First-principles data

compound & theory & remark & result \\
\hline
nickel disilicide contact to silicon(111), with H segregation & DFT (r2SCAN) & - & interfacial energy σ 0.48 J m-2 \\
thallium(0001)/calcite-type calcium carbonate (101̄4) interface & r2SCAN+rVV10 & this method failed a lab check: a work of adhesion's change between two substrates & work of separation 0.34 J m-2; adhesion work (no more than twice the surface energy of the metal) 0.34 J m-2; wetting angle 106 ° \\